DFT results

crystal; symmetry; case; functional; Q_Bader(Nb), lowest-energy state [e]; magnetic moment of the niobium atom in the minimum-energy configuration [μ_B]; ΔV_rel (ground state) [Å3]; shortest Nb-C distance in the lowest-energy state [Å]; shortest Nb-Hf distance in the lowest-energy state [Å]
HfC (hafnium monocarbide); Fm3̄m, no. 225; Nb interstitial migration; r2SCAN; 1.19; 0; 28.3; 2.02; 2.47